DFT results

When an isolated O⁰–Ti⁰ atom pair (lowest-lying state found, measured from the free-atom dissociation limit) is calculated with scalar-relativistic ωB97M-V (remark: not checked against measurements), the two-body interaction energy at 0.9 Å separation is 35.08 eV, the two-body interaction energy at 1 Å separation is 17.95 eV, the two-body interaction energy at 1.1 Å separation is 7.629 eV, the two-body interaction energy at 1.2 Å separation is 1.127 eV, the two-body interaction energy at 1.3 Å separation is -2.901 eV and the two-body interaction energy at 1.4 Å separation is -5.201 eV.
When the silicon–oxygen complex (Si_Ga–O_i) in InGaZnO4 (space group P2/m) (Ga and Zn ordered in rows, charge 0, spin 1/2, about C1 symmetry, nucleus: In with 6 O at 2.14 to 2.26 Å, 3.59 Å from the atom with the most spin) is calculated with PBEsol on HSE06 geometries (remark: this charge is never the stable one), the spin density integrated over the atom's Voronoi cell is 0.000 electrons.
When the gas-phase silylation reaction IrCl3 + Si2H6 → Ir(SiH3)Cl2 + SiH3Cl is calculated with r2SCAN-D4//ωB97X-D3(BJ) (remark: not checked against measurements; strong spin-orbit coupling is left out), the ΔH_rxn at 298 K is -166.1 kJ mol⁻¹.
We ran transition-state theory on RPBE//r2SCAN+rVV10 on the reaction NH3(g) + CH3* → NH2* + CH4(g) (exchange with a surface group; the molecule's H atom bonds to the surface group's C atom, and the rest of the molecule stays on the surface) at a surface Ga atom on otherwise adsorbate-free GaN(10-10) slab with an applied in-plane strain of −3.0% (adjacent N-H group, surface supercell of 1.24 nm²) (remark: not checked against measurements) and found that its log10(rate/s⁻¹) per free site from the gas at 1 Torr, 700 °C is -0.7, its log10(rate/s⁻¹) per free site from the gas at 1 Torr, 900 °C is -0.2, its log10(rate/s⁻¹) per free site from the gas at 1 Torr, 1100 °C is 0.2, its log10 k_ads→TS (k in s⁻¹) at 700 °C is 5.5, its log10 k_ads→TS (k in s⁻¹) at 900 °C is 6.9 and its log10 k_ads→TS (k in s⁻¹) at 1100 °C is 7.8.